Simulation summary

Calculations on B2 Cu1 Ir2 Sc1 (#65) with DFT-PBEsol yield a ΔEf of -0.44 eV per atom.

Calculations on Ga1 La1 Te2 (#26) with DFT-r2SCAN yield a ΔEf of -1.28 eV per atom.

Calculations on B2 W1 (#166) with DFT-r2SCAN yield a ΔEf of -0.35 eV per atom.

With r²SCAN+rVV10, we obtain for MgGeZn2O4 (Pmm2) a ΔEf of -1.74 eV per atom.

Calculations on Mg2 S1 Se1 Te2 Zn2 (#6) with DFT-r2SCAN yield a ΔEf of -0.98 eV per atom.

Calculations on B4 Mo3 (#71) with DFT (LDA) (remark: doubtful: it includes the strain energy of another functional's geometry) yield a ΔEf of -0.47 eV per atom.

Calculations on Al2 Cu1 Ni1 Pt2 Ti2 (#115) with MS-PBEl yield a ΔEf of -0.83 eV per atom.

Calculations on Cu3 Ga2 O6 Sc1 (#164) with SCAN (remark: doubtful: it includes the strain energy of another functional's geometry) yield a ΔEf of -1.88 eV per atom.

Calculations on Mo2GaC (R3m) with PET-OMat-S (machine-learned potential) yield a ΔEf of -0.15 eV per atom.

Calculations on Mg1 O6 Sr2 Te1 (#12) with DFT-r2SCAN yield a ΔEf of -2.55 eV per atom.

With SevenNet-0 (machine-learned potential), we obtain for Ag1 Au2 In2 Ni3 (#21) a ΔEf of -0.03 eV per atom.

With DFT-r2SCAN, we obtain for SrCa2Cd3Se6 (C2) a ΔEf of -1.47 eV per atom.